{"formula": "the reaction CH2CC* → CH2C* + C* on Ru(0001)", "xc": "r2SCAN+rVV10//rev-vdW-DF2", "remark": "the same calculation in rev-vdW-DF2 missed its lab check", "forward activation barrier from the adsorbed reactant [eV]": 1.01}
{"formula": "bond-breaking step CH₃CH₂I* → CH₂CH₂I* + hydrogen adatom on molybdenum (110) with a preadsorbed CH₂CHCH₂ density of 2.7 nm⁻²", "case": "slab area 1.12 × 10⁻¹⁴ cm² per cell", "xc": "r2SCAN+rVV10//rev-vdW-DF2", "remark": "the same calculation in rev-vdW-DF2 missed its lab check on clean surfaces' barriers; the barrier may be too high, as the path starts above the reactants' lowest state; the saddle is mainly another motion than the bond's breaking; further bonds break past the saddle", "forward activation barrier from the adsorbed reactant [eV]": 0.38, "transition-state energy relative to the separately adsorbed products [eV]": 0.41}
{"formula": "the reaction Ir(cyclo[C(CH2)CHCHCHCH])(chd)* → Ir(chd)* + cyclo[C(CH2)CHCHCHCH]* on Ir(111)", "case": "chd: 1,3-cyclohexadiene", "xc": "rev-vdW-DF2", "remark": "this method missed its lab check", "forward activation barrier from the adsorbed reactant [eV]": 0.34}
{"formula": "reaction Mo(N(CH3)2)4* → Mo(CH3NCH2)(N(CH3)2)3* + H* on Si-terminated hexagonal MoSi2(10-11)", "xc": "RPBE//rev-vdW-DF2", "remark": "the barrier may be too low, as DFT didn't follow the whole path; the reactant is unbound in this method, so this means little", "forward activation barrier from the adsorbed reactant [eV]": 0.69}
{"formula": "elementary step Ir(CH₂CHCH₂)₂* → Ir(CH₂CHCH₂)(CH₂CHCH)* + H* on the Si-terminated (011) surface of IrSi (axes b < a < c)", "xc": "rev-vdW-DF2", "remark": "this method missed its lab check", "forward activation barrier from the adsorbed reactant [eV]": 0.95}
{"formula": "the reaction SiCl2* → SiCl* + Cl* on Rh(111)", "xc": "r2SCAN+rVV10//rev-vdW-DF2", "remark": "the same calculation in rev-vdW-DF2 missed its lab check; the slab's lower magnetic state isn't used", "forward activation barrier from the adsorbed reactant [eV]": 0.14, "TS energy vs. gas-phase reactant [eV]": -3.87}
{"formula": "the reaction CH3CH2CH2CH* → CH3CH2CH2C* + H* on Ni/Si-terminated NiSi(010) (axes b < a < c)", "xc": "r2SCAN+rVV10//rev-vdW-DF2", "remark": "the same calculation in rev-vdW-DF2 missed its lab check", "forward activation barrier from the adsorbed reactant [eV]": 0.91}
{"formula": "CH₃CH₂C(O)CCHCHCH(a) → CH₃CH₂C(O)CCHCHC(a) + H(a) on the Co(0001) facet", "xc": "rev-vdW-DF2", "remark": "this method missed its lab check", "forward activation barrier from the adsorbed reactant [eV]": 0.46}
{"formula": "dissociation of adsorbed Al(N(CH₃)₂)2F into adsorbed Al(N(CH₃)₂)F and N(CH₃)₂ on Al-terminated RuAl(100)", "xc": "optB88-vdW//rev-vdW-DF2", "remark": "the same calculation in rev-vdW-DF2 missed its lab check", "forward activation barrier from the adsorbed reactant [eV]": 1.27, "TS energy vs. gas-phase reactant [eV]": -2.21}
{"formula": "the reaction WOCl2* → WOCl* + Cl* on W(110)", "xc": "RPBE//rev-vdW-DF2", "forward activation barrier from the adsorbed reactant [eV]": 0.24}
{"formula": "dissociation of adsorbed C₂H₅ into adsorbed C₂H₄ and H on the Al/Co-terminated CoAl(110) surface", "xc": "rev-vdW-DF2", "remark": "this method missed its lab check", "forward activation barrier from the adsorbed reactant [eV]": 0.17}
{"formula": "reaction AlBrCl(a) → AlCl(a) + Br(a) on Al-terminated γ-TiAl(110)", "xc": "optB88-vdW//rev-vdW-DF2", "remark": "the same calculation in rev-vdW-DF2 missed its lab check", "forward activation barrier from the adsorbed reactant [eV]": 0.26}
{"formula": "the reaction SiBr3CH3* → SiBr3* + CH3* on Si-terminated C54-TiSi2(111)", "xc": "r2SCAN+rVV10//rev-vdW-DF2", "remark": "the same calculation in rev-vdW-DF2 missed its lab check", "forward activation barrier from the adsorbed reactant [eV]": 2.20, "TS energy vs. gas-phase reactant [eV]": 1.72}
{"formula": "the reaction Al(iPr-amd)Cl2* → AlCl2* + iPr-amd* on Al/Ni-terminated NiAl(110)", "case": "iPr-amd: N,N'-diisopropylacetamidinate", "xc": "rev-vdW-DF2", "remark": "this method missed its lab check", "forward activation barrier from the adsorbed reactant [eV]": 0.46, "TS energy vs. gas-phase reactant [eV]": -0.73}
{"formula": "fragmentation Ta(CH₃OH)(NH₂)(a) → Ta(NH₂)(a) + CH₃OH(a) on (101̄1)-oriented ε-TaN with nitrogen termination", "xc": "r2SCAN+rVV10//rev-vdW-DF2", "remark": "the same calculation in rev-vdW-DF2 missed its lab check", "forward activation barrier from the adsorbed reactant [eV]": 0.75}